Calculated properties

monoclinic ZrO$_2$ (space group P21/c) with germanium at a cation fraction of 12.5% filling one adjacent cation plane after another, the planes being normal to the polar phase's a axis, Zr$_{28}$Ge$_4$O$_{64}$ periodic cell, no epitaxial constraint, relaxed lattice by r²SCAN+rVV10 => mass density 5.819 g/cc, effective polar phonon wavenumber 343 cm-1
Si (silicon) (space group Fd$\bar{3}$m), ordered alloy with Mg on 1 of 16 Si sites, neutral Si$_{15}$Mg supercell, space group F$\bar{4}$3m by RPBE => average cell edge a reduced to the host unit cell 5.563 Å
gas-phase oxidative addition Ru(cymene) + SiH2Cl2 → Ru(SiH2Cl)(cymene)Cl, cymene: p-cymene by ωB97M-V//ωB97X-D3(BJ) (ωB97X-V for some structures) (remark: this method missed its lab check on transition metals' reaction enthalpies) => ΔH$_{rxn}$ at 298 K -214.2 kJ/mol, ΔG of reaction at 100 °C and 1 bar -143.8 kJ/mol, ΔG of reaction at 200 °C and 1 bar -123.9 kJ/mol, ΔG of reaction at 300 °C and 1 bar -104.0 kJ/mol, ΔG of reaction at 400 °C and 1 bar -84.0 kJ/mol
gaseous Co(CO)2(NO)(NH3), name: amminedicarbonyl(nitrosyl)cobalt by ωB97M-V//ωB97X-D3(BJ) (remark: spin-contaminated) => Co 3d character of the orbital vacated on vertical ionization 47 %, N 2p character of the orbital vacated on vertical ionization 24 %, O 2p character of the orbital vacated on vertical ionization 20 %, C 2p character of the orbital vacated on vertical ionization 4 %, RMS radius of the vertically ionized orbital 1.6 Å
bare wurtzite ZnO(10-10), ordered monolayer of the thiol C12H26S (R-SH → RS* + H*, R = dodecyl, H* on a surface anion), 3.98 × 10¹⁴ molecules/cm², 2 per cell by optB88-vdW on rev-vdW-DF2 geometries (remark: not checked against measurements) => SAM formation energy per molecule vs the unfunctionalized surface and gas-phase precursor (negative if exothermic) -3.21 eV
a-InGaZnO$_4$ cooled at a rate of 3 × 10¹² K/s, O atom (neighbours Ga at 1.80 Å (which has 4 O), Zn at 1.96 Å (4 O), In at 2.16 Å (5 O)), pristine, quenched model 1, 1 eV broadening, energies calibrated against the measured ZnO peak by r²SCAN with a full core hole (remark: such values missed their lab check; a learned potential made the glass) => energy of the 5th of 6 peaks in the oxygen K-edge X-ray absorption spectrum 545.4 eV, energy of the 6th of 6 peaks in the oxygen K-edge X-ray absorption spectrum 547.1 eV
D019 WIr$_3$, r²SCAN geometry by LAK + Boltzmann transport with a constant mean free path (remark: not checked against measurements) => relative resistivity change in a transverse magnetic field (orbital effect, averaged over three axes, B times mean free path of 100 T nm) 0.89 %, relative resistivity change in a transverse magnetic field (orbital effect, averaged over three axes, B times mean free path of 1000 T nm) 26 %, orbital magnetoresistance with field parallel to current (average of three axes, B times mean free path = 100 T nm) 0.25 %, orbital magnetoresistance with field parallel to current (average of three axes, B times mean free path = 1000 T nm) 5.9 %
a-La$_2$O$_3$ on a-HfO$_2$, mean line of the regular O atoms inside the amorphous HfO2 in a stack by r²SCAN ΔSCF on HSE06 geometries (remark: one small model of the interface; includes this model's interface dipole) => E$_B$ − ⟨E$_B$⟩ for O 1s (average taken inside the amorphous La$_2$O$_3$) 1.41 eV
Ti substituting for Ru at the coincidence interface of RuAl(110) with Ti-terminated TiN(111), substituting on the most compressed Ru site, one solute atom per 1.64 nm², matched at 13:21 surface cells, rotated by 11.3°, TiN strained by 1.7% and -1.2% by r²SCAN (remark: not checked against measurements; an idealized interface, with no sites tried inside the TiN) => E$_{seg}$ relative to a substitutional site in bulk RuAl (negative if bound) 0.29 eV
gas-phase dissociative ionization e⁻ + Si(OMe)3(OCH2CF3) → Si(OMe)2(OCH2CF3) + OCH3⁺ (rearranged) + 2 e⁻ by B2GP-PLYP-D3(BJ)//ωB97X-D3(BJ) (remark: not checked against measurements) => 0 K thermochemical threshold energy 12.51 eV
gaseous AlCl2, name: aluminium dichloride by ωB97M-V//ωB97X-D3(BJ) => ionization energy (adiabatic) 7.73 eV
alpha-cristobalite SiO$_2$ (101) surface, single silanol coverage 4.9 /nm², reaction Hf-O-H* + Ti(OMe)4 → Hf-O-Ti(OMe)3* + MeOH (next cycle's ligand exchange; following O-H* + HfCl4 → O-HfCl3* + HCl and then O-HfCl3* + H2O → O-HfCl2(OH)* + HCl and then O-HfCl2(OH)* + H2O → O-HfCl(OH)2* + HCl and then O-HfCl(OH)2* + H2O → O-Hf(OH)3* + HCl; the grafted Hf is bonded to one O and one OH of the surface), lateral cell area of 1.63 nm² by transition-state theory on rev-vdW-DF2//r²SCAN+rVV10 (remark: r2SCAN+rVV10 missed its lab check on barriers; the products lie above the transition state) => log₁₀ of the first-order rate constant for reaction from the adsorbed state, in s⁻¹, at 100 °C 2.8, log₁₀ of the first-order rate constant for reaction from the adsorbed state, in s⁻¹, at 200 °C 4.8, log₁₀ of the first-order rate constant for reaction from the adsorbed state, in s⁻¹, at 300 °C 6.2, log₁₀ of the first-order rate constant for reaction from the adsorbed state, in s⁻¹, at 400 °C 7.1
TaAl$_3$ (tantalum trialuminide) (space group I4/mmm), D022 structure, in shear on (010) along [100], other stresses relaxed by r²SCAN => minimum acoustic wave modulus ρv_min² (21% shear strain) 32.7 GPa
(1$\bar{1}$00) GaN capped with Si$_3$N$_4$, N atom (bonded to 1 H at 1.01 Å and 2 Si at 1.69 Å; 1.5 Å into the amorphous Si3N4 from the interface) in a stack by HSE06 (remark: one small model of the interface) => N IAO charge (ground state) -1.03 e
gas-phase dissociative ionization e⁻ + GaCl3(NHMe2) → GaCl3 + HNMe2⁺ + 2 e⁻ by B2GP-PLYP-D3(BJ)//ωB97X-D3(BJ) (remark: not checked against measurements) => 0 K thermochemical threshold energy 9.87 eV
α-In$_2$Se$_3$-structured Ga$_2$S$_3$ single layer, biaxial strain ε = -4%, relaxation started from a polar configuration, tetrahedrally coordinated metal below and octahedrally coordinated metal above by PBEsol (remark: not checked against measurements) => unit-cell parameter 3.443 Å, height difference h between the uppermost and lowermost atomic planes 6.06 Å, height of the middle anion above the metals' mean 0.318 Å, out-of-plane polarization P_2D (positive upward) -13.75 pC/m, electrostatic potential difference (top vacuum minus bottom vacuum) -1.553 V, mean in-plane 2D stress (positive if tensile) -7.05 N/m
P63mc ZnO containing 2.6×10²¹ cm⁻³ of In_Zn substitutional defects (6.25% of Zn sites), periodic dopants in the neutral charge state, lattice vectors of the r2SCAN-relaxed undoped host, spin-orbit effects omitted by HSE06 on r²SCAN geometries (remark: not checked against measurements) => doping-induced valence band edge shift (aligned at the host cores) -0.040 eV, unfolded weight at the valence band edge E$_v$ 88 %, proportion of the VBM wavefunction residing on In 0.2 %, E$_C$(doped) − E$_C$(undoped) with the host cores aligned -0.562 eV, CBM spectral weight 96 %, In contribution to the conduction band minimum 12 %
HfO$_2$:(Y,Nb) in the polar Pca2₁ phase, on 3.12% and 3.12% of cation sites respectively, cell relaxed to zero stress, single Hf$_{30}$YNbO$_{64}$ SQS, all units switched together via the tetragonal structure by r²SCAN+rVV10 => average relative displacement of anions and cations on polarization reversal 0.572 Å, anion effective charge Z$_{eff}$ averaged over its displacement -1.95 e
a parallel bilayer of H-MoTe2 in AbA BcB stacking, sites lettered from the bottom, anions in capitals, doped by two symmetric gates, carriers at 300 K, atoms held fixed by rev-vdW-DF2 with spin-orbit coupling (remark: not checked against measurements) => carrier density in layer 1 from the bottom normalized to the total of 0.3×10¹³ electrons/cm² 0.61, carrier density in layer 2 from the bottom normalized to the total of 0.3×10¹³ electrons/cm² 0.39, carrier density in layer 1 from the bottom normalized to the total of 1×10¹³ electrons/cm² 0.60, carrier density in layer 2 from the bottom normalized to the total of 1×10¹³ electrons/cm² 0.40, carrier density in layer 1 from the bottom normalized to the total of 3×10¹³ electrons/cm² 0.58, carrier density in layer 2 from the bottom normalized to the total of 3×10¹³ electrons/cm² 0.42
isolated neutral Ca–I diatomic system, lowest electronic state located, positive if the negative end points away from I by scalar-relativistic r²SCAN => permanent dipole moment (PDM) at R = 0.25 Å 1.37 D, permanent dipole moment (PDM) at R = 0.3 Å 0.64 D, permanent dipole moment (PDM) at R = 0.35 Å 1.16 D, permanent dipole moment (PDM) at R = 0.4 Å 1.30 D, permanent dipole moment (PDM) at R = 0.45 Å -4.86 D, permanent dipole moment (PDM) at R = 0.5 Å -5.59 D
reaction 2 CoCp2(g) + 5 Al(CH3)3(g) + 35/2 H2(g) → Co2Al5(s) + 10 C2H4(g) + 15 CH4(g) by rev-vdW-DF2 (remark: this method missed its lab check, putting depositions too far uphill) => reaction energy without zero-point or thermal corrections -14.51 eV, Gibbs reaction energy at 200 °C, all gases at 1 bar each -11.90 eV, Gibbs reaction energy at 300 °C, all gases at 1 bar each -11.92 eV, Gibbs reaction energy at 400 °C, all gases at 1 bar each -11.85 eV
gaseous Mo(EtCp)⁻, septet, anion of: (ethylcyclopentadienyl)molybdenum by r²SCAN-D4//ωB97X-D3(BJ) (remark: the quintet is spin-contaminated, so the true gap may differ much) => spin-state electronic energy gap (quintet minus septet) 0.69 eV
C_i at the (131) twin in C54 TiSi$_2$, area per solute 0.73 nm², axis convention a < b < c by r²SCAN (remark: not checked against measurements) => change in ideal work of separation per segregant atom, Rice-Wang thermodynamic model, segregant at its most favourable site on either fracture surface (negative if embrittling) -0.12 eV, ΔW$_{sep}$ (solute at its lowest-energy fracture-surface site) -0.03 J/m2, surface segregation energy from an interstitial site in bulk TiSi$_2$, solute at its most stable site on either fracture surface (negative if bound) -1.40 eV
reaction Ru(dmbd)(CO)3(g) + 3 H2(g) → Ru(s) + 2 C2H4(g) + 3 CO(g) + 2 CH4(g), dmbd: 2,3-dimethylbutadiene by ωB97M(2) with measured sublimation enthalpies (remark: the same calculation in ωB97M-V missed its lab check) => ΔH$_r$ at 298 K 1.33 eV
aqueous [GaF6]³⁻, octahedral, singlet by B3LYP-D4/C-PCM with no outer waters => harmonic frequency of the highest-energy normal mode 467 cm-1
amorphous In-Zn mixed oxide with a molar In-to-Zn ratio of 1:3, O atom (bonded to 4 Zn; 3.58 Å from the defect) at interstitial H (charge -1; as a hydroxyl; nearest metals Zn at 2.0 Å, Zn at 2.2 Å, Zn at 2.6 Å, In at 2.6 Å and Zn at 2.7 Å) by r²SCAN (remark: such values missed their lab check; a learned potential made the glass; it may ionize in a larger cell; metals trap two of the electrons, and in HSE06 such forms are almost never as stable as charge +1) => ¹⁷O C_Q -1.18 MHz, electric field gradient asymmetry parameter 0.41
gas-phase reaction Zr(NHEt)(NMe2)3 → Zr(NMe2)3 + NHEt by ωB97M(2)//PBE0-D3(BJ) (remark: not checked against measurements) => bond dissociation enthalpy at 298 K 392.3 kJ/mol
splitting of cyclo[C(CH$_3$)(SiCl$_2$)CHCHCHCH] into cyclo[C(CH$_3$)(SiCl)CHCHCHCH] and atomic chlorine on silicon-terminated PtSi(011) (all species adsorbed, axes b < a < c) by harmonic transition-state theory on r²SCAN+rVV10//rev-vdW-DF2 (remark: the same calculation in rev-vdW-DF2 missed its lab check on barriers; the surface itself rearranges) => lg(k$_{rev}$/s⁻¹) at 300 °C, site-normalised, unit coverages 7.0
second transition state in the aqueous cleavage of the Si-N bond of Si(SiH3)(NH2)2-NHSiH3 (a cluster model of silicon-rich nitride) by water, 3 further explicit waters, in pure water, associative path; at this point: H transfer by B3LYP-D4/C-PCM => length of the Si–N bond to the leaving group 1.942 Å, modulus of the imaginary frequency ω$_i$ 695 cm-1
hydroxyl-covered β-Ga$_2$O$_3$(010) surface bearing 5.8 terminal and 5.8 bridging OH groups nm⁻², reaction O-H* + Si2Cl6 → O-Si(SiCl3)Cl2* + HCl (first ligand exchange; SiCl3 = trichlorosilyl), lateral cell area of 1.37 nm² by transition-state theory on RPBE//r²SCAN+rVV10 (remark: r2SCAN+rVV10 missed its lab check on barriers; a lower path may exist) => log10 of the number of barrier crossings per second per free site from the gas at 1 Torr, 200 °C -13.4, log10 of the number of barrier crossings per second per free site from the gas at 1 Torr, 300 °C -11.2, log10 of the number of barrier crossings per second per free site from the gas at 1 Torr, 400 °C -9.6
gas-phase dissociation HfCp2(NH2) → HfCp(NH2) + Cp by B2GP-PLYP-D3(BJ)//ωB97X-D3(BJ) (remark: not checked against measurements) => BDE at 0 K 4.86 eV
diamond-cubic germanium (space group Fd$\bar{3}$m), nearest-neighbor B$_{\mathrm{Ge}}$–V$_{\mathrm{Ge}}$ pair, at the measured lattice, charge 0, spin 1/2, about Cs symmetry, nucleus: Ge with 4 Ge at 2.45 to 2.46 Å, 6.26 Å from the atom with the most spin, mean of 2 alike by HSE06 (remark: sensitive to the k-mesh; rough, as it's sensitive to the k-mesh; the isotropic part lacks core polarization) => ⁷³Ge isotropic HF parameter a -7.90 MHz, ⁷³Ge dipolar hyperfine constant T (A∥ = a$_{iso}$ + 2T) -0.97 MHz